AMSET without the carriers' screening of phonons (r²SCAN's bands fitted to HSE06's, with spin-orbit coupling) predicts that BiS<sub>2</sub>Tl (R-3m, no. 166) has a polar optical phonon (POP) fraction of intrinsic electron scattering at 600 K of 98 %, a best-to-worst-axis S²σ ratio at 600 K from AMSET, at the electron concentration that maximizes the best-axis S²σ of 1.1, a maximum n-type power factor along the best axis at 600 K (AMSET) of 9.5 μW/(cm K²), a σ (AMSET, n<sub>e</sub> = 10¹⁹ cm⁻³, T = 600 K) of 88 S/cm and a μ<sub>e</sub> (n = 10¹⁹ cm⁻³, 600 K, AMSET) of 55 cm²/Vs. AMSET without the carriers' screening of phonons (r²SCAN's bands fitted to HSE06's, with spin-orbit coupling) predicts that BiS<sub>6</sub>Sb<sub>3</sub> (P2<sub>1</sub>/m, no. 11) has a polar optical phonon (POP) fraction of intrinsic electron scattering at 600 K of 97 %, a best-to-worst-axis S²σ ratio at 600 K from AMSET, at the electron concentration that maximizes the best-axis S²σ of 23.3, a maximum n-type power factor along the best axis at 600 K (AMSET) of 7.4 μW/(cm K²), a σ (AMSET, n<sub>e</sub> = 10¹⁹ cm⁻³, T = 600 K) of 20 S/cm and a μ<sub>e</sub> (n = 10¹⁹ cm⁻³, 600 K, AMSET) of 12 cm²/Vs. AMSET without the carriers' screening of phonons (r²SCAN's bands fitted to HSE06's, with spin-orbit coupling) predicts that Cd<sub>3</sub>SeTe<sub>2</sub> (Cc, no. 9) has a polar optical phonon (POP) fraction of intrinsic electron scattering at 600 K of 96 %, a best-to-worst-axis S²σ ratio at 600 K from AMSET, at the electron concentration that maximizes the best-axis S²σ of 1.0, a maximum n-type power factor along the best axis at 600 K (AMSET) of 4.3 μW/(cm K²), a σ (AMSET, n<sub>e</sub> = 10¹⁹ cm⁻³, T = 600 K) of 248 S/cm and a μ<sub>e</sub> (n = 10¹⁹ cm⁻³, 600 K, AMSET) of 155 cm²/Vs. AMSET without the carriers' screening of phonons (r²SCAN's bands fitted to HSE06's, with spin-orbit coupling) gives S<sub>4</sub>Sn<sub>3</sub>Sr (Pm, no. 6) a polar optical phonon (POP) fraction of intrinsic electron scattering at 600 K of 96 %, a best-to-worst-axis S²σ ratio at 600 K from AMSET, at the electron concentration that maximizes the best-axis S²σ of 3.7, a maximum n-type power factor along the best axis at 600 K (AMSET) of 19.4 μW/(cm K²), a σ (AMSET, n<sub>e</sub> = 10¹⁹ cm⁻³, T = 600 K) of 50 S/cm and a μ<sub>e</sub> (n = 10¹⁹ cm⁻³, 600 K, AMSET) of 31 cm²/Vs. AMSET without the carriers' screening of phonons (r²SCAN's bands fitted to HSE06's, with spin-orbit coupling) gives lapieite (CuNiS<sub>3</sub>Sb) a polar optical phonon (POP) fraction of intrinsic electron scattering at 600 K of 89 %, a best-to-worst-axis S²σ ratio at 600 K from AMSET, at the electron concentration that maximizes the best-axis S²σ of 2.1, a maximum n-type power factor along the best axis at 600 K (AMSET) of 36.5 μW/(cm K²), a σ (AMSET, n<sub>e</sub> = 10¹⁹ cm⁻³, T = 600 K) of 10 S/cm and a μ<sub>e</sub> (n = 10¹⁹ cm⁻³, 600 K, AMSET) of 6 cm²/Vs. AMSET without the carriers' screening of phonons (r²SCAN's bands fitted to HSE06's, with spin-orbit coupling) gives K3Se2S (P-62m) a polar optical phonon (POP) fraction of intrinsic electron scattering at 600 K of 96 %, a best-to-worst-axis S²σ ratio at 600 K from AMSET, at the electron concentration that maximizes the best-axis S²σ of 1000, a maximum n-type power factor along the best axis at 600 K (AMSET) of 18.0 μW/(cm K²), a σ (AMSET, n<sub>e</sub> = 10¹⁹ cm⁻³, T = 600 K) of 12 S/cm and a μ<sub>e</sub> (n = 10¹⁹ cm⁻³, 600 K, AMSET) of 7 cm²/Vs. AMSET without the carriers' screening of phonons (r²SCAN's bands fitted to HSE06's, with spin-orbit coupling) predicts that CdCu<sub>2</sub>S<sub>3</sub>SeSi (Cm, no. 8) has a polar optical phonon (POP) fraction of intrinsic electron scattering at 600 K of 94 %, a best-to-worst-axis S²σ ratio at 600 K from AMSET, at the electron concentration that maximizes the best-axis S²σ of 1.3, a maximum n-type power factor along the best axis at 600 K (AMSET) of 5.7 μW/(cm K²), a σ (AMSET, n<sub>e</sub> = 10¹⁹ cm⁻³, T = 600 K) of 115 S/cm and a μ<sub>e</sub> (n = 10¹⁹ cm⁻³, 600 K, AMSET) of 72 cm²/Vs. AMSET without the carriers' screening of phonons (r²SCAN's bands fitted to HSE06's, with spin-orbit coupling) gives MgSiAsP (I212121) a polar optical phonon (POP) fraction of intrinsic electron scattering at 600 K of 94 %, a best-to-worst-axis S²σ ratio at 600 K from AMSET, at the electron concentration that maximizes the best-axis S²σ of 1.7, a maximum n-type power factor along the best axis at 600 K (AMSET) of 23.2 μW/(cm K²), a σ (AMSET, n<sub>e</sub> = 10¹⁹ cm⁻³, T = 600 K) of 114 S/cm and a μ<sub>e</sub> (n = 10¹⁹ cm⁻³, 600 K, AMSET) of 71 cm²/Vs. AMSET without the carriers' screening of phonons (r²SCAN's bands fitted to HSE06's, with spin-orbit coupling) gives zinc-blende CdS (F-43m, no. 216) a polar optical phonon (POP) fraction of intrinsic electron scattering at 600 K of 94 %, a best-to-worst-axis S²σ ratio at 600 K from AMSET, at the electron concentration that maximizes the best-axis S²σ of 1.0, a maximum n-type power factor along the best axis at 600 K (AMSET) of 3.4 μW/(cm K²), a σ (AMSET, n<sub>e</sub> = 10¹⁹ cm⁻³, T = 600 K) of 104 S/cm and a μ<sub>e</sub> (n = 10¹⁹ cm⁻³, 600 K, AMSET) of 65 cm²/Vs. AMSET without the carriers' screening of phonons (r²SCAN's bands fitted to HSE06's, with spin-orbit coupling) gives Bi4Te3S3 (R3m) a polar optical phonon (POP) fraction of intrinsic electron scattering at 600 K of 84 %, a maximum n-type power factor along the best axis at 600 K (AMSET) of 3.6 μW/(cm K²), a σ (AMSET, n<sub>e</sub> = 10¹⁹ cm⁻³, T = 600 K) of 76 S/cm and a μ<sub>e</sub> (n = 10¹⁹ cm⁻³, 600 K, AMSET) of 20 cm²/Vs. AMSET without the carriers' screening of phonons (r²SCAN's bands fitted to HSE06's, with spin-orbit coupling) predicts that Cu2MgSiSe4 (Pmn21) has a polar optical phonon (POP) fraction of intrinsic electron scattering at 600 K of 92 %, a best-to-worst-axis S²σ ratio at 600 K from AMSET, at the electron concentration that maximizes the best-axis S²σ of 1.3, a maximum n-type power factor along the best axis at 600 K (AMSET) of 6.6 μW/(cm K²), a σ (AMSET, n<sub>e</sub> = 10¹⁹ cm⁻³, T = 600 K) of 175 S/cm and a μ<sub>e</sub> (n = 10¹⁹ cm⁻³, 600 K, AMSET) of 109 cm²/Vs. AMSET without the carriers' screening of phonons (r²SCAN's bands fitted to HSE06's, with spin-orbit coupling) gives La<sub>2</sub>Se<sub>4</sub>Sr (I-42d, no. 122) a polar optical phonon (POP) fraction of intrinsic electron scattering at 600 K of 99 %, a best-to-worst-axis S²σ ratio at 600 K from AMSET, at the electron concentration that maximizes the best-axis S²σ of 1.3, a maximum n-type power factor along the best axis at 600 K (AMSET) of 12.9 μW/(cm K²), a σ (AMSET, n<sub>e</sub> = 10¹⁹ cm⁻³, T = 600 K) of 13 S/cm and a μ<sub>e</sub> (n = 10¹⁹ cm⁻³, 600 K, AMSET) of 8 cm²/Vs. AMSET without the carriers' screening of phonons (r²SCAN's bands fitted to HSE06's, with spin-orbit coupling) gives Cd<sub>2</sub>S<sub>4</sub>Si (I-42m, no. 121) a polar optical phonon (POP) fraction of intrinsic electron scattering at 600 K of 96 %, a best-to-worst-axis S²σ ratio at 600 K from AMSET, at the electron concentration that maximizes the best-axis S²σ of 1.2, a maximum n-type power factor along the best axis at 600 K (AMSET) of 2.7 μW/(cm K²), a σ (AMSET, n<sub>e</sub> = 10¹⁹ cm⁻³, T = 600 K) of 43 S/cm and a μ<sub>e</sub> (n = 10¹⁹ cm⁻³, 600 K, AMSET) of 27 cm²/Vs. AMSET without the carriers' screening of phonons (r²SCAN's bands fitted to HSE06's, with spin-orbit coupling) predicts that Sr3P14 (P21/c) has a polar optical phonon (POP) fraction of intrinsic electron scattering at 600 K of 96 %, a best-to-worst-axis S²σ ratio at 600 K from AMSET, at the electron concentration that maximizes the best-axis S²σ of 5.1, a maximum n-type power factor along the best axis at 600 K (AMSET) of 13.7 μW/(cm K²), a σ (AMSET, n<sub>e</sub> = 10¹⁹ cm⁻³, T = 600 K) of 6 S/cm and a μ<sub>e</sub> (n = 10¹⁹ cm⁻³, 600 K, AMSET) of 4 cm²/Vs. AMSET without the carriers' screening of phonons (r²SCAN's bands fitted to HSE06's, with spin-orbit coupling) gives Ag2MgSiTe4 (I-42m) a polar optical phonon (POP) fraction of intrinsic electron scattering at 600 K of 90 %, a best-to-worst-axis S²σ ratio at 600 K from AMSET, at the electron concentration that maximizes the best-axis S²σ of 2.7, a maximum n-type power factor along the best axis at 600 K (AMSET) of 10.9 μW/(cm K²), a σ (AMSET, n<sub>e</sub> = 10¹⁹ cm⁻³, T = 600 K) of 120 S/cm and a μ<sub>e</sub> (n = 10¹⁹ cm⁻³, 600 K, AMSET) of 75 cm²/Vs. AMSET without the carriers' screening of phonons (r²SCAN's bands fitted to HSE06's, with spin-orbit coupling) predicts that GaLiSTe (I2<sub>1</sub>2<sub>1</sub>2<sub>1</sub>, no. 24) has a polar optical phonon (POP) fraction of intrinsic electron scattering at 600 K of 95 %, a best-to-worst-axis S²σ ratio at 600 K from AMSET, at the electron concentration that maximizes the best-axis S²σ of 1.8, a maximum n-type power factor along the best axis at 600 K (AMSET) of 9.4 μW/(cm K²), a σ (AMSET, n<sub>e</sub> = 10¹⁹ cm⁻³, T = 600 K) of 39 S/cm and a μ<sub>e</sub> (n = 10¹⁹ cm⁻³, 600 K, AMSET) of 24 cm²/Vs. AMSET without the carriers' screening of phonons (r²SCAN's bands fitted to HSE06's, with spin-orbit coupling) predicts that chalcostibite CuS<sub>2</sub>Sb has a polar optical phonon (POP) fraction of intrinsic electron scattering at 600 K of 84 %, a best-to-worst-axis S²σ ratio at 600 K from AMSET, at the electron concentration that maximizes the best-axis S²σ of 8.9, a maximum n-type power factor along the best axis at 600 K (AMSET) of 51.5 μW/(cm K²), a σ (AMSET, n<sub>e</sub> = 10¹⁹ cm⁻³, T = 600 K) of 26 S/cm and a μ<sub>e</sub> (n = 10¹⁹ cm⁻³, 600 K, AMSET) of 17 cm²/Vs. AMSET without the carriers' screening of phonons (r²SCAN's bands fitted to HSE06's, with spin-orbit coupling) gives Cu<sub>2</sub>Se<sub>3</sub>SiTeZn (Cm, no. 8) a polar optical phonon (POP) fraction of intrinsic electron scattering at 600 K of 92 %, a best-to-worst-axis S²σ ratio at 600 K from AMSET, at the electron concentration that maximizes the best-axis S²σ of 2.2, a maximum n-type power factor along the best axis at 600 K (AMSET) of 16.8 μW/(cm K²), a σ (AMSET, n<sub>e</sub> = 10¹⁹ cm⁻³, T = 600 K) of 246 S/cm and a μ<sub>e</sub> (n = 10¹⁹ cm⁻³, 600 K, AMSET) of 153 cm²/Vs. AMSET without the carriers' screening of phonons (r²SCAN's bands fitted to HSE06's, with spin-orbit coupling) predicts that ordered CdTe<sub>0.8</sub>S<sub>0.2</sub> (R3m, no. 160) has a polar optical phonon (POP) fraction of intrinsic electron scattering at 600 K of 96 %, a best-to-worst-axis S²σ ratio at 600 K from AMSET, at the electron concentration that maximizes the best-axis S²σ of 1.2, a maximum n-type power factor along the best axis at 600 K (AMSET) of 3.4 μW/(cm K²), a σ (AMSET, n<sub>e</sub> = 10¹⁹ cm⁻³, T = 600 K) of 142 S/cm and a μ<sub>e</sub> (n = 10¹⁹ cm⁻³, 600 K, AMSET) of 89 cm²/Vs. AMSET without the carriers' screening of phonons (r²SCAN's bands fitted to HSE06's, with spin-orbit coupling) gives Bi<sub>2</sub>Ca<sub>3</sub>Te<sub>6</sub> (R-3m, no. 166) a polar optical phonon (POP) fraction of intrinsic electron scattering at 600 K of 98 %, a best-to-worst-axis S²σ ratio at 600 K from AMSET, at the electron concentration that maximizes the best-axis S²σ of 97.8, a maximum n-type power factor along the best axis at 600 K (AMSET) of 4.3 μW/(cm K²), a σ (AMSET, n<sub>e</sub> = 10¹⁹ cm⁻³, T = 600 K) of 40 S/cm and a μ<sub>e</sub> (n = 10¹⁹ cm⁻³, 600 K, AMSET) of 25 cm²/Vs. AMSET without the carriers' screening of phonons (r²SCAN's bands fitted to HSE06's, with spin-orbit coupling) predicts that ordered Mg<sub>0.5</sub>Hg<sub>0.5</sub>Se (Pmn2<sub>1</sub>, no. 31) has a polar optical phonon (POP) fraction of intrinsic electron scattering at 600 K of 98 %, a best-to-worst-axis S²σ ratio at 600 K from AMSET, at the electron concentration that maximizes the best-axis S²σ of 1.3, a maximum n-type power factor along the best axis at 600 K (AMSET) of 3.0 μW/(cm K²), a σ (AMSET, n<sub>e</sub> = 10¹⁹ cm⁻³, T = 600 K) of 102 S/cm and a μ<sub>e</sub> (n = 10¹⁹ cm⁻³, 600 K, AMSET) of 64 cm²/Vs. AMSET without the carriers' screening of phonons (r²SCAN's bands fitted to HSE06's, with spin-orbit coupling) predicts that Ru2SeS3 (P21) has a polar optical phonon (POP) fraction of intrinsic electron scattering at 600 K of 99 %, a best-to-worst-axis S²σ ratio at 600 K from AMSET, at the electron concentration that maximizes the best-axis S²σ of 1.0, a maximum n-type power factor along the best axis at 600 K (AMSET) of 21.3 μW/(cm K²), a σ (AMSET, n<sub>e</sub> = 10¹⁹ cm⁻³, T = 600 K) of 212 S/cm and a μ<sub>e</sub> (n = 10¹⁹ cm⁻³, 600 K, AMSET) of 133 cm²/Vs. AMSET without the carriers' screening of phonons (r²SCAN's bands fitted to HSE06's, with spin-orbit coupling) predicts that AsBiCa<sub>2</sub>O<sub>6</sub> (Cmc2<sub>1</sub>, no. 36) has a polar optical phonon (POP) fraction of intrinsic electron scattering at 600 K of 96 %, a best-to-worst-axis S²σ ratio at 600 K from AMSET, at the electron concentration that maximizes the best-axis S²σ of 19.5, a maximum n-type power factor along the best axis at 600 K (AMSET) of 6.0 μW/(cm K²), a σ (AMSET, n<sub>e</sub> = 10¹⁹ cm⁻³, T = 600 K) of 4 S/cm and a μ<sub>e</sub> (n = 10¹⁹ cm⁻³, 600 K, AMSET) of 2 cm²/Vs. AMSET without the carriers' screening of phonons (r²SCAN's bands fitted to HSE06's, with spin-orbit coupling) predicts that As<sub>2</sub>CuGa<sub>3</sub>Te<sub>2</sub> (C2, no. 5) (temperature: 600, bands: hse06, carriers: electrons, doping: 19) has a polar optical phonon (POP) fraction of intrinsic electron scattering at 600 K of 86 %, an electron POP scattering rate at 600 K (undoped crystal) of 17.3 per ps, a σ (AMSET, n<sub>e</sub> = 10¹⁹ cm⁻³, T = 600 K) of 561 S/cm and an AMSET-predicted Seebeck coefficient α at 600 K for 10¹⁹ cm⁻³ electron doping of -219 μV K⁻¹. AMSET without the carriers' screening of phonons (r²SCAN's bands fitted to HSE06's, with spin-orbit coupling) predicts that P<sub>3</sub>Sr (C2/m, no. 12) has a polar optical phonon (POP) fraction of intrinsic electron scattering at 600 K of 95 %, a best-to-worst-axis S²σ ratio at 600 K from AMSET, at the electron concentration that maximizes the best-axis S²σ of 3.2, a maximum n-type power factor along the best axis at 600 K (AMSET) of 24.5 μW/(cm K²), a σ (AMSET, n<sub>e</sub> = 10¹⁹ cm⁻³, T = 600 K) of 50 S/cm and a μ<sub>e</sub> (n = 10¹⁹ cm⁻³, 600 K, AMSET) of 31 cm²/Vs. AMSET without the carriers' screening of phonons (r²SCAN's bands fitted to HSE06's, with spin-orbit coupling) predicts that CdHg<sub>2</sub>S<sub>3</sub> (Cc, no. 9) has a polar optical phonon (POP) fraction of intrinsic electron scattering at 600 K of 95 %, a best-to-worst-axis S²σ ratio at 600 K from AMSET, at the electron concentration that maximizes the best-axis S²σ of 1.0, a maximum n-type power factor along the best axis at 600 K (AMSET) of 3.2 μW/(cm K²), a σ (AMSET, n<sub>e</sub> = 10¹⁹ cm⁻³, T = 600 K) of 200 S/cm and a μ<sub>e</sub> (n = 10¹⁹ cm⁻³, 600 K, AMSET) of 125 cm²/Vs. AMSET without the carriers' screening of phonons (r²SCAN's bands fitted to HSE06's, with spin-orbit coupling) predicts that BaLaCuTe3 (Pnma) has a polar optical phonon (POP) fraction of intrinsic electron scattering at 600 K of 99 %, a best-to-worst-axis S²σ ratio at 600 K from AMSET, at the electron concentration that maximizes the best-axis S²σ of 3.5, a maximum n-type power factor along the best axis at 600 K (AMSET) of 6.7 μW/(cm K²), a σ (AMSET, n<sub>e</sub> = 10¹⁹ cm⁻³, T = 600 K) of 23 S/cm and a μ<sub>e</sub> (n = 10¹⁹ cm⁻³, 600 K, AMSET) of 14 cm²/Vs. AMSET without the carriers' screening of phonons (r²SCAN's bands fitted to HSE06's, with spin-orbit coupling) gives tetragonal S<sub>2</sub>Si a polar optical phonon (POP) fraction of intrinsic electron scattering at 600 K of 96 %, a best-to-worst-axis S²σ ratio at 600 K from AMSET, at the electron concentration that maximizes the best-axis S²σ of 1.7, a maximum n-type power factor along the best axis at 600 K (AMSET) of 19.4 μW/(cm K²), a σ (AMSET, n<sub>e</sub> = 10¹⁹ cm⁻³, T = 600 K) of 30 S/cm and a μ<sub>e</sub> (n = 10¹⁹ cm⁻³, 600 K, AMSET) of 19 cm²/Vs. AMSET without the carriers' screening of phonons (r²SCAN's bands fitted to HSE06's, with spin-orbit coupling) predicts that K<sub>3</sub>SbSe<sub>4</sub> (R3c, no. 161) has a polar optical phonon (POP) fraction of intrinsic electron scattering at 600 K of 87 %, a best-to-worst-axis S²σ ratio at 600 K from AMSET, at the electron concentration that maximizes the best-axis S²σ of 1.0, a maximum n-type power factor along the best axis at 600 K (AMSET) of 1.2 μW/(cm K²), a σ (AMSET, n<sub>e</sub> = 10¹⁹ cm⁻³, T = 600 K) of 6 S/cm and a μ<sub>e</sub> (n = 10¹⁹ cm⁻³, 600 K, AMSET) of 4 cm²/Vs. AMSET without the carriers' screening of phonons (r²SCAN's bands fitted to HSE06's, with spin-orbit coupling) gives CaP<sub>2</sub>Zn<sub>2</sub> (P-3m1, no. 164) a polar optical phonon (POP) fraction of intrinsic electron scattering at 600 K of 91 %, a best-to-worst-axis S²σ ratio at 600 K from AMSET, at the electron concentration that maximizes the best-axis S²σ of 8.4, a maximum n-type power factor along the best axis at 600 K (AMSET) of 39.6 μW/(cm K²), a σ (AMSET, n<sub>e</sub> = 10¹⁹ cm⁻³, T = 600 K) of 66 S/cm and a μ<sub>e</sub> (n = 10¹⁹ cm⁻³, 600 K, AMSET) of 41 cm²/Vs. AMSET without the carriers' screening of phonons (r²SCAN's bands fitted to HSE06's, with spin-orbit coupling) predicts that AsBa<sub>3</sub>P<sub>2</sub> (P-62m, no. 189) has a polar optical phonon (POP) fraction of intrinsic electron scattering at 600 K of 95 %, a best-to-worst-axis S²σ ratio at 600 K from AMSET, at the electron concentration that maximizes the best-axis S²σ of 64.4, a maximum n-type power factor along the best axis at 600 K (AMSET) of 25.3 μW/(cm K²), a σ (AMSET, n<sub>e</sub> = 10¹⁹ cm⁻³, T = 600 K) of 28 S/cm and a μ<sub>e</sub> (n = 10¹⁹ cm⁻³, 600 K, AMSET) of 17 cm²/Vs. AMSET without the carriers' screening of phonons (r²SCAN's bands fitted to HSE06's, with spin-orbit coupling) gives chalcopyrite LiInSe2 (I-42d) a polar optical phonon (POP) fraction of intrinsic electron scattering at 600 K of 97 %, a best-to-worst-axis S²σ ratio at 600 K from AMSET, at the electron concentration that maximizes the best-axis S²σ of 1.2, a maximum n-type power factor along the best axis at 600 K (AMSET) of 3.3 μW/(cm K²), a σ (AMSET, n<sub>e</sub> = 10¹⁹ cm⁻³, T = 600 K) of 58 S/cm and a μ<sub>e</sub> (n = 10¹⁹ cm⁻³, 600 K, AMSET) of 36 cm²/Vs.